Calculated properties

Task: estimate the HSE result for CdGa4Sb4Se (R3m) (+0.8% biaxial strain in the (0001) plane).
Answer: ε⊥ (normal to the (0001) plane) -0.383 %

Task: estimate the r²SCAN result for rhombohedral Ba1 Ir1 Mg1 Sr1 (R3m) ((0001) in-plane biaxial strain of +1.2%).
Answer: ε⊥ (normal to the (0001) plane) -0.883 %

Task: estimate the GGA-PBEsol result for hexagonal N2 Ta1 W1 (P6̄m2) ((0001) in-plane biaxial strain of -3.6%).
Answer: ε⊥ (normal to the (0001) plane) 2.047 %

Q: What does HSE give for Ga3AlAs3Sb (R3m) (+2.4% biaxial strain in the (0001) plane)?
A: The ε⊥ (normal to the (0001) plane) is -1.015 %.